Computed values

## Zr5Ru4In (P4/mmm)
DFT (r2SCAN) results
plasma frequency: 2.47 eV
r.m.s. Fermi speed: 3.84 ×10⁵ m/s
ρ0λ product: 33.9 ×10⁻¹⁶ Ω m²
lowest plasma frequency ωp: 2.11 eV
maximum Drude plasma frequency: 2.64 eV
product of resistivity and electron mean free path along the most favourable axis: 31.6 ×10⁻¹⁶ Ω m²

## InIr₂Y₃ (P4/mmm)
DFT (r2SCAN) results
plasma frequency: 4.42 eV
r.m.s. Fermi speed: 6.31 ×10⁵ m/s
ρ0λ product: 17.2 ×10⁻¹⁶ Ω m²
lowest plasma frequency ωp: 4.34 eV
maximum Drude plasma frequency: 4.56 eV
product of resistivity and electron mean free path along the most favourable axis: 16.8 ×10⁻¹⁶ Ω m²

## YBa₂Te₃ (C2/m)
r2SCAN+rVV10 results
plasma frequency: 2.93 eV
r.m.s. Fermi speed: 5.88 ×10⁵ m/s
ρ0λ product: 34.2 ×10⁻¹⁶ Ω m²
lowest plasma frequency ωp: 2.77 eV
maximum Drude plasma frequency: 3.02 eV
product of resistivity and electron mean free path along the most favourable axis: 32.4 ×10⁻¹⁶ Ω m²

## Pt₆Rh₅W (Immm)
DFT (r2SCAN) results
plasma frequency: 4.32 eV
r.m.s. Fermi speed: 2.99 ×10⁵ m/s
ρ0λ product: 8.79 ×10⁻¹⁶ Ω m²
lowest plasma frequency ωp: 3.95 eV
maximum Drude plasma frequency: 4.81 eV
product of resistivity and electron mean free path along the most favourable axis: 7.19 ×10⁻¹⁶ Ω m²

## ordered Mg₁.₅Zn₃.₅Cu (R3̄m)
DFT (r2SCAN) results
plasma frequency: 5.38 eV
r.m.s. Fermi speed: 9.45 ×10⁵ m/s
ρ0λ product: 17.1 ×10⁻¹⁶ Ω m²
lowest plasma frequency ωp: 5.06 eV
maximum Drude plasma frequency: 5.97 eV
product of resistivity and electron mean free path along the most favourable axis: 14.5 ×10⁻¹⁶ Ω m²

## Au₈Ba₃ (Immm)
DFT (r2SCAN) results
plasma frequency: 3.31 eV
r.m.s. Fermi speed: 6.39 ×10⁵ m/s
ρ0λ product: 30.9 ×10⁻¹⁶ Ω m²
lowest plasma frequency ωp: 2.43 eV
maximum Drude plasma frequency: 4.07 eV
product of resistivity and electron mean free path along the most favourable axis: 21.5 ×10⁻¹⁶ Ω m²

## CuY₂N (Cmcm)
DFT (r2SCAN) results
plasma frequency: 2.50 eV
r.m.s. Fermi speed: 3.09 ×10⁵ m/s
ρ0λ product: 27.5 ×10⁻¹⁶ Ω m²
lowest plasma frequency ωp: 1.74 eV
maximum Drude plasma frequency: 3.02 eV
product of resistivity and electron mean free path along the most favourable axis: 17.8 ×10⁻¹⁶ Ω m²

## Ga₃Cr₄Sc₂C₃ (C2/c)
DFT (r2SCAN) results
plasma frequency: 1.58 eV
r.m.s. Fermi speed: 1.88 ×10⁵ m/s
ρ0λ product: 42.2 ×10⁻¹⁶ Ω m²
lowest plasma frequency ωp: 1.22 eV
maximum Drude plasma frequency: 1.73 eV
product of resistivity and electron mean free path along the most favourable axis: 37.3 ×10⁻¹⁶ Ω m²

## SnGaCa₂N (P2₁/m)
DFT (r2SCAN) results
plasma frequency: 1.16 eV
r.m.s. Fermi speed: 3.40 ×10⁵ m/s
ρ0λ product: 152 ×10⁻¹⁶ Ω m²
lowest plasma frequency ωp: 0.56 eV
maximum Drude plasma frequency: 1.77 eV
product of resistivity and electron mean free path along the most favourable axis: 80.0 ×10⁻¹⁶ Ω m²

## In₂Sc (Cmmm)
DFT (r2SCAN) results
plasma frequency: 4.26 eV
r.m.s. Fermi speed: 5.88 ×10⁵ m/s
ρ0λ product: 17.5 ×10⁻¹⁶ Ω m²
lowest plasma frequency ωp: 3.60 eV
maximum Drude plasma frequency: 5.04 eV
product of resistivity and electron mean free path along the most favourable axis: 12.7 ×10⁻¹⁶ Ω m²

## Au₂Th₃Si₄ (C2/m)
DFT (r2SCAN) results
plasma frequency: 2.39 eV
r.m.s. Fermi speed: 4.24 ×10⁵ m/s
ρ0λ product: 39.5 ×10⁻¹⁶ Ω m²
lowest plasma frequency ωp: 2.05 eV
maximum Drude plasma frequency: 2.89 eV
product of resistivity and electron mean free path along the most favourable axis: 29.1 ×10⁻¹⁶ Ω m²

## AuZr₂P (R3̄m)
DFT (r2SCAN) results
plasma frequency: 2.94 eV
r.m.s. Fermi speed: 4.06 ×10⁵ m/s
ρ0λ product: 24.3 ×10⁻¹⁶ Ω m²
lowest plasma frequency ωp: 2.82 eV
maximum Drude plasma frequency: 2.99 eV
product of resistivity and electron mean free path along the most favourable axis: 24.2 ×10⁻¹⁶ Ω m²

## CuNi₃La₂As₄ (P4̄m2)
DFT (r2SCAN) results
plasma frequency: 3.28 eV
r.m.s. Fermi speed: 4.52 ×10⁵ m/s
ρ0λ product: 22.2 ×10⁻¹⁶ Ω m²
lowest plasma frequency ωp: 2.63 eV
maximum Drude plasma frequency: 3.56 eV
product of resistivity and electron mean free path along the most favourable axis: 18.8 ×10⁻¹⁶ Ω m²

## Ir₃Ni₅ (Cmmm)
DFT (r2SCAN) results
plasma frequency: 4.91 eV
r.m.s. Fermi speed: 2.91 ×10⁵ m/s
ρ0λ product: 6.74 ×10⁻¹⁶ Ω m²
lowest plasma frequency ωp: 4.53 eV
maximum Drude plasma frequency: 5.12 eV
product of resistivity and electron mean free path along the most favourable axis: 6.12 ×10⁻¹⁶ Ω m²

## Pd₆ScSi₄ (P6̄m2)
DFT (r2SCAN) results
plasma frequency: 2.92 eV
r.m.s. Fermi speed: 3.64 ×10⁵ m/s
ρ0λ product: 24.3 ×10⁻¹⁶ Ω m²
lowest plasma frequency ωp: 2.75 eV
maximum Drude plasma frequency: 3.24 eV
product of resistivity and electron mean free path along the most favourable axis: 18.0 ×10⁻¹⁶ Ω m²

## AgRuSc₂ (P4/mmm)
DFT (r2SCAN) results
plasma frequency: 5.06 eV
r.m.s. Fermi speed: 6.03 ×10⁵ m/s
ρ0λ product: 12.3 ×10⁻¹⁶ Ω m²
lowest plasma frequency ωp: 4.22 eV
maximum Drude plasma frequency: 6.40 eV
product of resistivity and electron mean free path along the most favourable axis: 7.82 ×10⁻¹⁶ Ω m²

## Co₃MgB₂ (P6₄22)
DFT (r2SCAN) results
plasma frequency: 1.10 eV
r.m.s. Fermi speed: 1.17 ×10⁵ m/s
ρ0λ product: 51.1 ×10⁻¹⁶ Ω m²
lowest plasma frequency ωp: 0.90 eV
maximum Drude plasma frequency: 1.18 eV
product of resistivity and electron mean free path along the most favourable axis: 42.9 ×10⁻¹⁶ Ω m²

## CuRh₂Mg₂Sc₅ (P4/mbm)
DFT (r2SCAN) results
plasma frequency: 2.79 eV
r.m.s. Fermi speed: 2.81 ×10⁵ m/s
ρ0λ product: 20.0 ×10⁻¹⁶ Ω m²
lowest plasma frequency ωp: 2.24 eV
maximum Drude plasma frequency: 3.64 eV
product of resistivity and electron mean free path along the most favourable axis: 13.3 ×10⁻¹⁶ Ω m²

## CoNi5Pt6 (Cmmm)
DFT (r2SCAN) results
plasma frequency: 6.48 eV
r.m.s. Fermi speed: 4.97 ×10⁵ m/s
ρ0λ product: 7.12 ×10⁻¹⁶ Ω m²
lowest plasma frequency ωp: 6.34 eV
maximum Drude plasma frequency: 6.58 eV
product of resistivity and electron mean free path along the most favourable axis: 7.03 ×10⁻¹⁶ Ω m²

## NiCuAu6 (I4/mmm)
DFT (r2SCAN) results
plasma frequency: 6.52 eV
r.m.s. Fermi speed: 7.97 ×10⁵ m/s
ρ0λ product: 9.61 ×10⁻¹⁶ Ω m²
lowest plasma frequency ωp: 6.15 eV
maximum Drude plasma frequency: 6.70 eV
product of resistivity and electron mean free path along the most favourable axis: 9.40 ×10⁻¹⁶ Ω m²

## Al₃MgLa (I4̄m2)
DFT (r2SCAN) results
plasma frequency: 3.18 eV
r.m.s. Fermi speed: 4.48 ×10⁵ m/s
ρ0λ product: 23.8 ×10⁻¹⁶ Ω m²
lowest plasma frequency ωp: 3.08 eV
maximum Drude plasma frequency: 3.36 eV
product of resistivity and electron mean free path along the most favourable axis: 20.5 ×10⁻¹⁶ Ω m²

## V₃Ge (P4/mmm)
DFT (r2SCAN) results
plasma frequency: 3.22 eV
r.m.s. Fermi speed: 2.29 ×10⁵ m/s
ρ0λ product: 12.6 ×10⁻¹⁶ Ω m²
lowest plasma frequency ωp: 3.20 eV
maximum Drude plasma frequency: 3.26 eV
product of resistivity and electron mean free path along the most favourable axis: 12.6 ×10⁻¹⁶ Ω m²

## SnGaPt₅ (P4/mmm)
DFT (r2SCAN) results
plasma frequency: 4.07 eV
r.m.s. Fermi speed: 4.83 ×10⁵ m/s
ρ0λ product: 17.1 ×10⁻¹⁶ Ω m²
lowest plasma frequency ωp: 3.69 eV
maximum Drude plasma frequency: 4.25 eV
product of resistivity and electron mean free path along the most favourable axis: 15.2 ×10⁻¹⁶ Ω m²

## LaCaSe₂ (I4₁/amd)
r2SCAN+rVV10 results
plasma frequency: 3.66 eV
r.m.s. Fermi speed: 5.95 ×10⁵ m/s
ρ0λ product: 22.8 ×10⁻¹⁶ Ω m²
lowest plasma frequency ωp: 3.06 eV
maximum Drude plasma frequency: 3.93 eV
product of resistivity and electron mean free path along the most favourable axis: 20.1 ×10⁻¹⁶ Ω m²